BiRu2O6 [P-31m], element: Ru | r2SCAN, calibrated | isomer shift (IS) of ruthenium-99 -0.15 mm/s